According to RPBE, the (011) facet of Au2LiNaGe2 (No. 44) (remark: on the LiGe side of (011), next to Ge) has a RPBE energy of H2 fragments coadsorbed on neighboring sites of 0.07 eV.